DFT results

With r²SCAN, we obtain for a neutral Sc vacancy (14-fold site) in Sc6PtSn2 (P31m) (27-atom cell, from the pure elements) a defect formation energy of 2.20 eV. With r2SCAN+rVV10, we obtain for As substituting for O in delafossite AgAlO2 (R-3m) (1 in 14) a substitutional energy of 7.69 eV. Calculations on a neutral magnesium vacancy (V(Mg)) (site 3 of 3) in ordered Mg₀.₃₇₅Cd₀.₆₂₅Te (Pm) (32-atom cell, from the pure elements) with GGA-PBEsol (remark: doubtful) yield a defect formation energy of 3.68 eV. Calculations on a substitutional manganese impurity at the lead site (Mn(Pb)) in lead diselenide (I4/mcm) (1 in 8) with r2SCAN+SOC yield a total spin magnetic moment of the cell of 4.99 μB, a max. atomic spin moment ms of 4.462 μB and a largest single-atom μ_orb (magnitude) of 0.003 μB. With HISS, we obtain for the (110) surface of Pb4CdS5 (I4) (12.9 Å film) an ionisation energy of 5.13 eV. With DFT-LDA, we obtain for a substitutional tantalum impurity at the hafnium site (Ta(Hf)) in HfIrAl₅ (P4/mmm) (1 in 4) a DOS within ~0.4 eV of EF of 0.382 states/eV per atom. With GGA-PBEsol, we obtain for Sr₃MgC₈ (Cm) an electron effective mass m* of 0.59 m0. Calculations on Ti₃SiO₈ (P3m1) with rigid-ion Morse (force field) yield a volume per atom of 21.6 Å³/atom. With MACE-MPA-0 (machine-learned potential), we obtain for a substitutional gold impurity at the silicon site (Au(Si)) in alpha-dicobalt silicide (1 in 8) a substitutional energy of 3.43 eV. With optB88-vdW, we obtain for SrRu₂IrGa₄ (R3̄m) a DOS within ~0.4 eV of EF of 0.527 states/eV per atom. Calculations on a (112̄0)-oriented Ga₄BAs₄Sb surface (R3m) (5.9 Å film) with PET-OMat-S (machine-learned potential) yield a surface energy of 0.35 J m-2. With PET-OMat-S (machine-learned potential), we obtain for a (010)-oriented Hf₂Co₄Ga₃ surface (C2/m) (6.4 Å film) a surface energy of 1.46 J m-2. With DFT-LDA, we obtain for a substitutional tin impurity at the niobium site (Sn(Nb)) in potassium niobate (Amm2) (1 in 8) (remark: doubtful) a total spin magnetic moment of the cell of 0.030 μB and a max. atomic spin moment ms of 0.002 μB. Calculations on a (112̄0)-oriented RbMgRhCl₆ surface (P312) (6.2 Å film) with r2SCAN+D3(BJ)-ATM+SOC (remark: doubtful: it includes the strain energy of another functional's geometry) yield a surface energy of 0.39 J m-2. Calculations on antiferrodistortive strontium titanate with HSE yield a lattice parameter a of 5.504 angstrom and a cell length c of 7.796 angstrom. When it is measured, a = 5.51, c = 7.798 Å (tetragonal, below 105 K). With BEEF-vdW, we obtain for the (0001) surface of FeCo4 (R-3m) (8.0 Å film) a magnetization M of 1.94 μ_B/atom. With v2-sregTM, we obtain for a (110)-oriented Sc₃ZrPd₂ surface (P4/mmm) (9.3 Å film) (remark: doubtful) a DOS within ~0.2 eV of EF of 0.818 states/eV per atom. With r2SCAN+SOC, we obtain for Hg₂Zn₆SeS₇ (Cm) (close pair) (remark: doubtful: it includes the strain energy of another functional's geometry) a pair interaction energy (negative = attractive) of 0.070 eV. Calculations on Sr2PdZn (R3m) with GGA-PBEsol yield a heat of formation of -0.43 eV atom⁻¹. Calculations on a (010)-oriented MnFeB₂ surface (Amm2) (5.8 Å film) with HSE (remark: doubtful: it includes the strain energy of another functional's geometry) yield a surface energy of 2.99 J m-2. Calculations on Zr substituting for Y in LaYPd6 (P4/mmm) (1 in 4) with r²SCAN yield a lattice parameter a of 4.143 angstrom, a cell length c of 8.257 angstrom, an average nearest-neighbor distance at the 12-coordinate dopant site of 2.848 angstrom and a ΔV_atom/V_atom of -0.932 %. Calculations on a (101)-oriented Ca₅Mg₄Y surface (P4/mmm) (3.8 Å film) with r²SCAN yield a surface energy of 0.71 J m-2. With GGA-PBEsol, we obtain for W2AgCuAl8 (P312) a DOS within ~0.4 eV of EF of 0.495 states/eV per atom. With r²SCAN, we obtain for a substitutional fluorine impurity at the oxygen site (F(O)) (3-fold site) in NiZnGeO₄ (Cmcm) (4.17% F) (remark: not the ground state) a lattice parameter a of 5.587 angstrom, a unit-cell parameter b of 8.833 angstrom, a cell length c of 6.174 angstrom, an average nearest-neighbor distance at the 3-coordinate dopant site of 2.045 angstrom and a ΔV_atom/V_atom of 1.278 %.